rock-salt LaBi(100)/rhombohedral BaSnF6(10-10)
functional: r2SCAN+rVV10
remark: this method failed a lab check: work of separation
ideal work of separation: 0.672 J m-2

interface between K and BP(110)
functional: r2SCAN meta-GGA
interfacial energy: 0.938 J m-2